| Formula | Space group | System | Functional | Remark | Result |
|---|---|---|---|---|---|
| tetragonal intermetallic Ta3Nb4Fe | #123 | neutral Nb vacancy defect (8-fold site), 32-atom cell, from the pure elements | DFT-PBEsol | - | formation energy 3.14 eV |
| Zn7SSe6 | Imm2 | neutral Zn interstitial, 28-atom cell, from the pure elements | r2SCAN+D4 | - | formation energy 3.20 eV |
| triclinic Ni12P5 (nickel phosphide) | #2 | neutral Ni vacancy defect (12-fold site), 34-atom cell | DFT (LDA) | - | density of states within about 0.4 eV of the Fermi level 0.552 states/eV per atom |
| monoclinic MgSc2TaN4 (magnesium scandium tantalum nitride) | #10 | W incorporated on the Ta sublattice, 1 in 4 | DFT (r2SCAN) | - | substitution energy 2.23 eV |
| monoclinic AgAuS (silver gold sulfide) | #11 | neutral S vacancy defect, 36-atom cell, from the pure elements | r2SCAN+D3(BJ) | doubtful: it includes the strain energy of another functional's geometry | formation energy 2.51 eV |
| intermetallic Ir2Co2NiAl5 | - | (110)-oriented film, about 8 Å thick ({101} on the underlying tetragonal axes), with Ag for the outermost Al | DFT (r2SCAN) | doubtful | work function 4.36 eV |
| (0001)-oriented hexagonal intermetallic Pt2Cu surface | #194 | 13.2 Å film | PBEsol+SOC | - | work function 5.77 eV |
| hexagonal La3CuSiS7 | #173 | Cl incorporated on the S sublattice (site 3 of 3), 1 in 28 | DFT (r2SCAN) | - | lattice constant a 10.41 Å; lattice constant c 5.813 Å; mean distance from the doped site to its nearest neighbour 2.257 Å; change in volume per atom 0.187 % |
| YbAl3 (ytterbium trialuminide) | - | (311)-oriented film, about 8 Å thick, with In for the outermost Al | DFT-PBEsol | - | work function 3.64 eV |
| rhombohedral intermetallic TaW2Mo2 | #166 | - | PET-OMat-S (machine-learned potential) | without LO-TO splitting | highest zone-center phonon 224 cm⁻¹ |
| VRh3 | Pm-3m | Sb substituting for Rh, 1 in 24 | OFR2 | - | density of states within about 0.4 eV of the Fermi level 0.802 states/eV per atom |
| monoclinic intermetallic Sr3Cu4Al2 | #12 | K incorporated on the Sr sublattice (15-fold site), 1 in 9 | hybrid DFT (HSE06) | - | density of states within about 0.4 eV of the Fermi level 0.422 states/eV per atom |